DFT results

Calculations on the N_Al defect in wurtzite AlN (space group P6_3mc) (defect charge 0, Cs point symmetry) with RPBE at r2SCAN's lattice yield an average N–N bond length over 3 bonds to the defect N of 1.559 angstrom.
With HSE06 at r2SCAN's lattice, we obtain for the N_Si defect in β-Si3N4 (defect charge +2, Cs point symmetry) an average N–N bond length over 3 bonds to the defect N of 1.345 angstrom.